When BiAuCl6 (space group P-1) is calculated with r2SCAN+rVV10, the elastic stiffness C44 is 8.1 GPa, the elastic stiffness C55 is 5.5 GPa, the elastic stiffness C66 is 15.8 GPa, the elastic stiffness C14 is -1.4 GPa, the elastic stiffness C15 is 1.0 GPa and the elastic stiffness C16 is -1.2 GPa.

When CuMg3O4 (space group Pm-3m) is calculated with r2SCAN, the elastic stiffness C11 is 289 GPa, the elastic stiffness C12 is 119 GPa and the elastic stiffness C44 is 131 GPa.

We ran r2SCAN+rVV10 on Y3RuI3 (space group P2_1/m) and found that its elastic stiffness C44 is 21.4 GPa, its elastic stiffness C55 is 15.7 GPa, its elastic stiffness C66 is 19.0 GPa, its elastic stiffness C15 is -5.8 GPa, its elastic stiffness C25 is -1.9 GPa and its elastic stiffness C35 is -3.9 GPa.

When C12H32Cl2CuN4O8 (space group P-1) is calculated with r2SCAN+rVV10, the elastic stiffness C44 is 4.0 GPa, the elastic stiffness C55 is 5.0 GPa, the elastic stiffness C66 is 6.3 GPa, the elastic stiffness C14 is 1.7 GPa, the elastic stiffness C15 is -0.3 GPa and the elastic stiffness C16 is 0.7 GPa.

We ran r2SCAN on CuAuSn2 (space group P-3m1) and found that its elastic stiffness C11 is 122 GPa, its elastic stiffness C12 is 78.5 GPa, its elastic stiffness C13 is 58.5 GPa, its elastic stiffness C33 is 170 GPa, its elastic stiffness C44 is 43.4 GPa and its elastic stiffness C14 is 7.1 GPa.

When GeTe2O6 (space group C2/c) is calculated with r2SCAN, the elastic stiffness C46 is 9.7 GPa.

We ran r2SCAN on CoNi6Zn (space group P4/mmm) and found that its elastic stiffness C11 is 273 GPa, its elastic stiffness C12 is 175 GPa, its elastic stiffness C13 is 165 GPa, its elastic stiffness C33 is 278 GPa, its elastic stiffness C44 is 137 GPa and its elastic stiffness C66 is 145 GPa.

We ran r2SCAN on Sr3AgIn3 (space group C2/m) and found that its elastic stiffness C44 is 23.8 GPa, its elastic stiffness C55 is 19.5 GPa, its elastic stiffness C66 is 10.6 GPa, its elastic stiffness C15 is -2.8 GPa, its elastic stiffness C25 is 4.1 GPa and its elastic stiffness C35 is -3.8 GPa.

When Sr8MgZn2 (space group C2/m) is calculated with r2SCAN (remark: elastically unstable), the elastic stiffness C44 is 4.2 GPa, the elastic stiffness C55 is 11.1 GPa, the elastic stiffness C66 is -2.7 GPa, the elastic stiffness C15 is -2.0 GPa, the elastic stiffness C25 is -0.5 GPa and the elastic stiffness C35 is 2.0 GPa.

We ran r2SCAN+U on U2(C2O4)F6·2H2O (space group C2/c) and found that its elastic stiffness C44 is 49.0 GPa, its elastic stiffness C55 is 34.4 GPa, its elastic stiffness C66 is 23.7 GPa, its elastic stiffness C15 is 42.4 GPa, its elastic stiffness C25 is 15.5 GPa and its elastic stiffness C35 is 5.3 GPa.

We ran r2SCAN+rVV10 on Y6IrI10 (space group P-1) and found that its elastic stiffness C45 is 1.4 GPa, its elastic stiffness C46 is -1.2 GPa and its elastic stiffness C56 is -0.3 GPa.

When Zn2P2S6 (space group P-1) is calculated with r2SCAN+rVV10, the elastic stiffness C45 is 2.1 GPa, the elastic stiffness C46 is 1.6 GPa and the elastic stiffness C56 is -2.8 GPa.